Simulation summary

* tetragonal SrAgTeF (No. 129): r²SCAN+rVV10 heat of formation -2.17 eV atom⁻¹